Computed values

Within HSE, monoclinic GeO2 (P21/c) is found to have a HSE06 Young's modulus of 381 GPa, a shear modulus (HSE06) of 152 GPa and a B of 257 GPa. Experiment gives GeO2 (amorphous) a Young's modulus of 43.1 GPa. Experiment gives GeO2 (amorphous, vitreous) a shear modulus of 18.1 GPa (298 K). Experiment gives GeO2 (rutile, P42/mnm) a bulk modulus of 258 GPa (K' assumed 7).